Calculated properties

C5H14N2O7Se2V (space group P21) by r2SCAN+rVV10 -> number of electrons in occupied 2p states per N atom 3.1, mean energy of the filled nitrogen 2p states measured from the valence band edge -8.25 eV, number of electrons in occupied 1s states per H atom 0.5, mean energy of the filled hydrogen 1s states measured from the valence band edge -6.88 eV, number of electrons in occupied 3d states per V atom 3.0, mean energy of the filled vanadium 3d states measured from the valence band edge -3.53 eV
LaYAg2As4 (space group P4mm) by r²SCAN -> number of electrons in occupied 5d states per La atom 2.1, number of electrons in occupied 4f states per La atom 0.2, occupied La 4f band centre relative to EF -1.48 eV, number of electrons in occupied 4d states per Y atom 2.0, number of electrons in occupied 4d states per Ag atom 9.8, occupied Ag 4d band centre relative to EF -4.61 eV
C40H16Br2N8O2 (space group C2) by r2SCAN+rVV10 -> number of electrons in occupied 2p states per N atom 3.4, mean energy of the filled nitrogen 2p states measured from the valence band edge -4.43 eV, number of electrons in occupied 4p states per Br atom 5.0, mean energy of the filled bromine 4p states measured from the valence band edge -2.79 eV
Fe3Pt (space group R-3m) by r²SCAN -> number of electrons in occupied 3d states per Fe atom 6.7, occupied Fe 3d band centre relative to EF -2.89 eV, number of electrons in occupied 5d states per Pt atom 9.0, occupied Pt 5d band centre relative to EF -4.33 eV
C30H26N4S4 (space group P-1) by r2SCAN+rVV10 -> number of electrons in occupied 3p states per S atom 3.9, mean energy of the filled sulfur 3p states measured from the valence band edge -2.77 eV
Cs2KRhH6 (space group Fm-3m) by r²SCAN -> number of electrons in occupied 1s states per H atom 1.3, mean energy of the filled hydrogen 1s states measured from the valence band edge -1.85 eV
C18H12Cl4 (space group P21/c) by r2SCAN+rVV10 -> number of electrons in occupied 2p states per C atom 3.0, number of electrons in occupied 1s states per H atom 0.7, mean energy of the filled hydrogen 1s states measured from the valence band edge -6.53 eV, number of electrons in occupied 3p states per Cl atom 5.1, mean energy of the filled chlorine 3p states measured from the valence band edge -4.14 eV
MgIn6Sn2 (space group P-3m1) by r²SCAN -> number of electrons in occupied 5s states per In atom 1.4, occupied In 5s band centre relative to EF -4.53 eV, number of electrons in occupied 5p states per In atom 1.8, occupied In 5p band centre relative to EF -3.58 eV, number of electrons in occupied 5s states per Sn atom 1.5, occupied Sn 5s band centre relative to EF -6.88 eV
ZnP2 (space group Pna21) by r²SCAN -> number of electrons in occupied 3d states per Zn atom 10, mean energy of the filled zinc 3d states measured from the valence band edge -6.68 eV, number of electrons in occupied 3p states per P atom 3.8, mean energy of the filled phosphorus 3p states measured from the valence band edge -3.44 eV
Sc3Pd2AuIn3 (space group P-62m) by r²SCAN -> number of electrons in occupied 5s states per In atom 1.2, occupied In 5s band centre relative to EF -5.95 eV, number of electrons in occupied 5p states per In atom 2.5, occupied In 5p band centre relative to EF -2.66 eV
Ba5CmO6 (space group C2/m) by r²SCAN -> number of electrons in occupied 2p states per O atom 5.2, occupied O 2p band centre relative to EF -4.24 eV
Pd2InF8 (space group C2/m) by r2SCAN+rVV10 -> number of electrons in occupied 2p states per F atom 5.5, occupied F 2p band centre relative to EF -4.78 eV
C8H18Cl3FeN2O6 (space group C2) by r2SCAN+U+rVV10 -> number of electrons in occupied 2p states per C atom 2.6, mean energy of the filled carbon 2p states measured from the valence band edge -5.26 eV, number of electrons in occupied 2p states per O atom 4.8, mean energy of the filled oxygen 2p states measured from the valence band edge -3.77 eV, number of electrons in occupied 3p states per Cl atom 5.6, mean energy of the filled chlorine 3p states measured from the valence band edge -0.94 eV
CsCeAuSe3 (space group Cmcm) by r2SCAN+rVV10 -> number of electrons in occupied 5p states per Cs atom 6.0, mean energy of the filled cesium 5p states measured from the valence band edge -8.15 eV, number of electrons in occupied 5d states per Ce atom 2.2, number of electrons in occupied 4f states per Ce atom 1.1, mean energy of the filled cerium 4f states measured from the valence band edge -0.78 eV, number of electrons in occupied 5d states per Au atom 9.6
NbSe2IBr (space group P-1) by r2SCAN+rVV10 -> number of electrons in occupied 4d states per Nb atom 4.0, number of electrons in occupied 4p states per Se atom 4.1, mean energy of the filled selenium 4p states measured from the valence band edge -3.70 eV, number of electrons in occupied 5p states per I atom 5.2, mean energy of the filled iodine 5p states measured from the valence band edge -2.43 eV, number of electrons in occupied 4p states per Br atom 5.3
Ni(NO3)2·6H2O (space group P-1) by r2SCAN+U+rVV10 -> number of electrons in occupied 2p states per N atom 1.8, mean energy of the filled nitrogen 2p states measured from the valence band edge -7.79 eV, number of electrons in occupied 1s states per H atom 0.4, mean energy of the filled hydrogen 1s states measured from the valence band edge -7.26 eV, number of electrons in occupied 3d states per Ni atom 8.2, mean energy of the filled nickel 3d states measured from the valence band edge -1.95 eV
La3Ga2Al (space group P4/mmm) by r²SCAN -> number of electrons in occupied 4p states per Ga atom 1.9, occupied Ga 4p band centre relative to EF -1.41 eV, number of electrons in occupied 3p states per Al atom 1.9, occupied Al 3p band centre relative to EF -1.43 eV
HgPdTeO6 (space group P-31c) by r²SCAN -> number of electrons in occupied 5d states per Hg atom 9.9, mean energy of the filled mercury 5d states measured from the valence band edge -4.66 eV, number of electrons in occupied 4d states per Pd atom 7.8, mean energy of the filled palladium 4d states measured from the valence band edge -3.64 eV, number of electrons in occupied 5s states per Te atom 0.7, mean energy of the filled tellurium 5s states measured from the valence band edge -9.67 eV
Ba2AlSn2F11 (space group P32) by r²SCAN -> number of electrons in occupied 5p states per Ba atom 5.9, mean energy of the filled barium 5p states measured from the valence band edge -10.77 eV, number of electrons in occupied 3p states per Al atom 0.5, mean energy of the filled aluminum 3p states measured from the valence band edge -4.99 eV, number of electrons in occupied 5s states per Sn atom 1.7, mean energy of the filled tin 5s states measured from the valence band edge -2.98 eV
C24H34N4O6 (space group P-1) by r2SCAN+rVV10 -> number of electrons in occupied 2p states per C atom 2.7, mean energy of the filled carbon 2p states measured from the valence band edge -4.85 eV, number of electrons in occupied 1s states per H atom 0.7, mean energy of the filled hydrogen 1s states measured from the valence band edge -5.29 eV, number of electrons in occupied 2p states per O atom 4.6, mean energy of the filled oxygen 2p states measured from the valence band edge -3.60 eV
Cu2ZnMnTe4 (space group I-42m) by r2SCAN+rVV10 -> number of electrons in occupied 5s states per Te atom 1.8, occupied Te 5s band centre relative to EF -11.11 eV, number of electrons in occupied 5p states per Te atom 4.8, occupied Te 5p band centre relative to EF -2.56 eV
SnBr4·5H2O (space group C2/c) by r2SCAN+rVV10 -> number of electrons in occupied 5s states per Sn atom 1.0, mean energy of the filled tin 5s states measured from the valence band edge -7.50 eV, number of electrons in occupied 5p states per Sn atom 1.2, mean energy of the filled tin 5p states measured from the valence band edge -3.41 eV, number of electrons in occupied 2p states per O atom 5.0, mean energy of the filled oxygen 2p states measured from the valence band edge -4.40 eV
KAmSiSe4 (space group P21) by r2SCAN+rVV10 -> number of electrons in occupied 4p states per Se atom 4.6, mean energy of the filled selenium 4p states measured from the valence band edge -2.19 eV
Sr2MgAu3Zn4 (space group P-4m2) by r²SCAN -> number of electrons in occupied 5d states per Au atom 9.8, occupied Au 5d band centre relative to EF -4.88 eV, number of electrons in occupied 3d states per Zn atom 10, occupied Zn 3d band centre relative to EF -7.53 eV